First-principles data

With HSE06, we obtain for Pb₄Cd₂Se₅Te in P3̄m1 (-0.75% biaxial strain in the (0001) plane) a calculated band gap of 0.7 eV. Calculations on ZrS₂ (zirconium disulfide) in P6₃mc with RS-DDH yield a calculated band gap of 1.8 eV. When ZrS2 (1T, P-3m1) is measured, the band gap is 1.68 eV. With MACE-MPA-0 (machine-learned potential), we obtain for MnCdSe₂ in R3̄m (remark: doubtful: it relaxed to a cell whose proportions differ from the given one's by over 8%) an elastic constant C11 of 58.14 GPa, an elastic constant C12 of 17.18 GPa, an elastic constant C13 of 9.48 GPa, an elastic constant C33 of 24.42 GPa and an elastic constant C44 of -1.47 GPa. With PBEsol, we obtain for VSbO5 in C2/c a lowest optical phonon at the zone centre (negative if imaginary) of 22.95 cm⁻¹, a mean electronic relative permittivity of 4.121 and a long-wavelength refractive index (mean over directions) of 2.030. With HISS, we obtain for MgHfZnGa in Pmmm a calculated band gap of 0.0 eV. With PBEsol, we obtain for CsRbAu₂O₄ in Amm2 (remark: without LO-TO splitting) a highest zone-center phonon frequency of 599 cm⁻¹. With PBEsol, we obtain for MgZnSi₂As₄ in Pc (remark: without LO-TO splitting) a highest zone-center phonon frequency of 400 cm⁻¹. With r²SCAN, we obtain for Cs3LaSc2S6 in Cm (remark: doubtful) a mean electron effective mass of 0.73 electron masses. With r²SCAN, we obtain for ordered BeS₀.₅Se₀.₅ in P4̄m2 (+1.6% uniaxial strain along [110]) a mean transverse strain of -0.436 %. Calculations on MgLi₂SbS₄ in I4̄2m with r²SCAN yield a density of states within about 0.2 eV of the Fermi level of 0.412 states/eV per atom. With vdW-DF3-opt2, we obtain for HfTiAg in P4/nmm a density of states within about 0.2 eV of the Fermi level of 0.504 states/eV per atom. With mBEEF, we obtain for Ta₂NbB₄ in Immm a density of states within about 0.2 eV of the Fermi level of 0.270 states/eV per atom.